1. MgMn2B2 (space group I4/mmm): hybrid DFT (HSE06) (remark: doubtful: it relaxed to a cell whose proportions differ from the given one's by over 8%) K_0 80 GPa
2. orthorhombic Cu3AsS2Se2 (space group Fmm2), +1.6% (100) biaxial strain: vdW-DF3-opt1 density of states within about 0.2 eV of the Fermi energy 0.272 states/eV per atom